[ωB97X-V] gas-phase WOF₄ + Al(CH₃)₃ ligand-exchange product complex before dissociation into WO(CH₃)F₃ and Al(CH₃)₂F, spin multiplicity 1: aluminum–fluorine distance for the bond that the reaction forms = 1.80 Å, Al–F Mayer BO (bond made in the reaction) = 0.63
[ωB97X-D3(BJ)] gas-phase ligand-exchange TS for NbF₅ + AlH₃ → NbHF₄ + AlH₂F, step 2 of 2 on the singlet surface: aluminum–fluorine distance for the bond that the reaction forms = 1.77 Å, Al–F Mayer BO (bond made in the reaction) = 0.69
[ωB97X-D3(BJ)] an intermediate of the gas-phase ligand exchange TiF4 + AlI3 → TiF3I + AlFI2, singlet, with both the old and the new bonds: aluminum–fluorine distance for the bond that the reaction forms = 1.75 Å, Al–F Mayer BO (bond made in the reaction) = 0.73
[ωB97X-D3(BJ)] gas-phase ligand exchange between PtF₆ and Al(CH₃)₃ to form Pt(CH₃)F₅ and Al(CH₃)₂F: new Al–F bond length in the second product = 1.67 Å, Mayer bond order of the new Al-F bond in the second product = 1.06, charge on the aluminum centre in the second product by Hirshfeld partitioning = 0.65 e